{"compound": "Ni4Sn3Sb", "space_group": "C2/c", "method": "DFT (r2SCAN)", "formation energy from the elements [eV/atom]": -0.25}
{"compound": "Ti4HfSiN2", "space_group": "P-6m2", "method": "WC", "average DOS within approximately ±0.2 eV of the Fermi level [states/eV per atom]": 0.663}
{"compound": "Cu2Ti3O8", "space_group": "#12", "method": "SevenNet-l3i5 (machine-learned potential)", "softest optical mode frequency at q = 0 (negative if unstable) [cm-1]": 11.94}
{"compound": "NiPbTeO6", "space_group": "#149", "method": "DFT-PBEsol", "formation energy from the elements [eV/atom]": -1.06}
{"compound": "TiNi2Al5", "space_group": "#10", "method": "EAM (force field)", "atomic volume [Å³/atom]": 15.4}
{"compound": "LaPS", "space_group": "Pnma", "system": "+3% uniaxial strain along [100], other dimensions held", "method": "DFT-PBEsol", "remark": "doubtful: the gap is so narrow that the bands may be inverted", "hole effective mass mh* harmonically averaged over directions [mₑ]": 1.849}
{"compound": "SrPbLa2CoTe2O12", "space_group": "#146", "system": "on the lattice of BaSrLa2CoTe2O12", "method": "r²SCAN50", "largest on-site spin moment [μ_B]": 2.822}
{"compound": "LiAuAl2Se4", "space_group": "#121", "method": "BLYP", "G_Hill [GPa]": 19.18, "Young's modulus E in the Hill approximation [GPa]": 50.04, "elastic tensor component C11 [GPa]": 59.91, "elastic tensor component C12 [GPa]": 38.82, "elastic tensor component C13 [GPa]": 31.97}
{"compound": "UFe2Si2", "space_group": "#139", "system": "+2.25% biaxial strain in the (001) plane", "method": "TM", "remark": "doubtful", "atomic volume [Å³/atom]": 14.5}
{"compound": "Mg3Y2Co2", "space_group": "#12", "method": "DFT (r2SCAN)", "atomic volume [Å³/atom]": 20.5}
{"compound": "ThTeF2", "space_group": "Pmmn", "method": "DFT-PBEsol", "atomic volume [Å³/atom]": 18.9}
{"compound": "SnF2", "space_group": "P4/nmm", "method": "HISS", "calculated E_gap [eV]": 4.39}